Computed values

[r2SCAN+rVV10] CuICl (P-1): formation energy = -0.47 eV per atom
[DFT-r2SCAN] La2Y3Pt2 (C2/m): magnetisation = 0.068 T, spin polarisation at Fermi level = 29 %
[DFT-r2SCAN] ScCu4Zn (F-43m): mean Bader basin volume (Sc) = 10.8 Å³, mean Bader basin volume (Cu) = 13.7 Å³, mean Bader basin volume (Zn) = 15.3 Å³
[DFT-r2SCAN] CuTaS2 (P63mc): volume = 16.2 Å³ per atom
[DFT-r2SCAN] Ni6IrZn2 (C2/m): mean Bader basin volume (Ni) = 11.2 Å³, mean Bader basin volume (Ir) = 15.2 Å³, mean Bader basin volume (Zn) = 11.2 Å³
[DFT-r2SCAN] CrAuSn4 (P4/mcc): volume = 22.6 Å³ per atom
[r2SCAN+U shifted to the HSE06 gap] PbNiPdO4 (Imma): refractive index at long wavelengths = 3.43, electronic permittivity = 11.8, refractive index at 589 nm = 3.00, birefringence at long wavelengths = 0.671, birefringence at 589 nm = 1.356, onset of direct absorption at 1 per μm = 1.03 eV
[r2SCAN+rVV10] CaMg2BiP (P3m1): distance to the next valence band = 0.00 eV
[DFT-r2SCAN] Y6InSe3S2 (C2/m): elastic constant (C44) = 77.6 GPa, elastic constant (C55) = 38.6 GPa, elastic constant (C66) = 30.8 GPa, elastic constant (C15) = 20.7 GPa, elastic constant (C25) = -12.2 GPa, elastic constant (C35) = -10.9 GPa
[DFT-r2SCAN] BaAu10Sb (Pmmm): formation energy = -0.19 eV per atom
[DFT-r2SCAN] Tl2RuCl2F4 (P-1): field gradient Vzz (Tl) = 2.04 ×10²¹ V/m², field gradient's asymmetry (Tl) = 0.26, field gradient Vzz (Ru) = 17.4 ×10²¹ V/m², field gradient's asymmetry (Ru) = 0.12, quadrupole coupling size (Ru) = 193 MHz, highest NQR line (Ru) = 57.9 MHz
[DFT-r2SCAN] MgAgAu2 (I4/mmm): unscreened plasma energy of free electrons = 8.65 eV, least unscreened plasma energy over polarisations = 8.50 eV, plasmonic quality −ε1/ε2 at 633 nm = 1.6, sunlight absorbed by an opaque piece = 16 %, daylight through a 10 nm film = 32 %, width of hyperbolic range = 0.00 eV
[DFT-HSE06] RaSr2P2 (P-3m1): calculated band gap = 2.14 eV
[DFT-r2SCAN] Ca2RhIr3Sn4 (P-4m2): interband ε2 (0.5 eV) = 69, interband ε2 (0.75 eV) = 59, interband ε2 (1 eV) = 33, interband ε2 (1.25 eV) = 33, interband ε2 (1.5 eV) = 25, interband ε2 (2 eV) = 15
[DFT-r2SCAN] Y4Ga2S (C2/m): elastic constant (C44) = 56.6 GPa, elastic constant (C55) = 48.5 GPa, elastic constant (C66) = 65.7 GPa, elastic constant (C15) = 4.3 GPa, elastic constant (C25) = 1.9 GPa, elastic constant (C35) = -1.4 GPa
[DFT-r2SCAN] Hf4Co (I4/m): calculated band gap with spin-orbit coupling = 0.00 eV